Computed values

Calculations on a substitutional Si impurity at the Zn site in IGZO (R3m, #160) (ordered structure, +2 charge state) with r2SCAN yield an on-site IFC of Si (softest axis) of 34.8 eV/Å², a middle eigenvalue of the on-site force-constant matrix of Si of 39.7 eV/Å² and an on-site spring constant k_max of silicon in the direction of greatest stiffness of 39.7 eV/Å².
With DD-PBE0 on HSE06 geometries, we obtain for a complex of a substitutional As impurity at the Si site and a substitutional B impurity at the Si site in alpha-quartz silicon dioxide (P3_221, #154) (charge +1, spin 1/2, about C1 symmetry, nucleus: Si with 4 O at 1.59 to 1.70 Å, 1.7 Å from the atom with the most spin) (remark: HSE06, which gave the structure, may spread the hole too far) a ∫(ρ↑ − ρ↓) dV over the atom's Voronoi cell of -0.004 electrons.